First-principles data

* cyclic CH(SiI)CHCHCHCH adsorbed on Si-terminated TaSi$_{2}$(10$\bar{1}$2): rev-vdW-DF2 (remark: this method missed its lab check) E$_{form}$ using HI, SiH$_{4}$, CH$_{4}$ and H$_{2}$ gases as references 3.55 eV